DFT results

ordered Mg0.75Hg0.25O (C2/m); PBEsol; harmonic mean of the directional hole effective masses 1.207 m0; polycrystalline shear modulus in the Voigt-Reuss-Hill approximation 59.25 GPa; E_VRH 156.2 GPa; Poisson's ratio (Voigt–Reuss–Hill average) 0.319; vL (polycrystal) 5.834 km s⁻¹
MgCaSrPAs (Cmc2_1); r2SCAN+rVV10 (remark: doubtful: it includes the strain energy of another functional's geometry); E_f -1.3 eV per atom
Cs3Na3P2 (R-3m); PBEsol+D3; harmonic mean of the directional hole effective masses 1.487 m0
BiGaO3 (Cm), at 6 GPa; LDA (remark: doubtful); average volume per atom 12 A^3/atom
InMgNO (Pmc2_1); r2SCAN; minimum optical phonon frequency ω_min at the Γ point (imaginary modes negative) 80.83 cm-1
ordered Al0.5Ga0.5Co (Fm-3m); RPA@PBEsol (remark: doubtful: it includes the strain energy of another functional's geometry); E_f -0.4 eV per atom
trirutile-type Ta2MgO6, -0.8% uniaxial deformation along [110]; HSE06; minimum optical phonon frequency ω_min at the Γ point (imaginary modes negative) 21.09 cm-1
TiCo2Al2 (I4/mmm); MACE-MPA-0 (machine-learned potential) (remark: doubtful: it relaxed to a cell whose proportions differ from the given one's by over 8%); E_f -0.4 eV per atom
AlCoVLi (F-43m); WC (remark: doubtful: the gap is so narrow that the bands may be inverted); harmonic mean of the directional hole effective masses 0.370 m0
Zr3MgN (Pmmm), under 4 GPa; r2SCAN; average volume per atom 18 A^3/atom
AlZn2Pt3 (Cmmm); r2SCAN; minimum optical phonon frequency ω_min at the Γ point (imaginary modes negative) -45.53 cm-1
YCO (C2/m); HSE06; calculated density 4.582 g/cm^3; mean nearest-neighbour (NN) spacing 1.906 Å; cell length a 6.647 Å; lattice parameter b 3.680 Å; unit-cell edge length c 6.977 Å; ∠(a, c) of the conventional cell 96.68 °